Simulation summary

compound  symmetry  system  functional  remark  result
TiTa2NbO8  Imm2, no. 44  (010) slab, 3.4 Å thick film  r²SCAN  doubtful  largest spin moment on one atom 0.818 μB
InAl2GaS6  R3  neutral Al vacancy (site 2 of 2), 30-atom cell  RPBE+D3  -  calculated widest gap near the Fermi level 1.592 eV; calculated gap between filled and empty levels 0.000 eV
TaNbN2  Pmm2, no. 25  neutral niobium vacancy defect, vs. pure elements, 32 atoms/cell  MACE-MPA-0 (machine-learned potential)  -  defect formation energy 2.19 eV
W2MoS4Se2  Cm, no. 8  nanosheet, layer count 1  PBE+D3(BJ)  -  mean distance to the nearest neighbour 2.432 Å; height between the outermost atoms 3.493 Å; lattice constant a 3.198 Å; lattice constant b 16.59 Å